Task: estimate the r²SCAN result for TiNb2Mn3 (space group P4/mmm) (-0.5% uniaxial strain along [100]) (remark: without LO-TO splitting).
Answer: maximum zone-center phonon frequency (no LO-TO splitting) 311 cm-1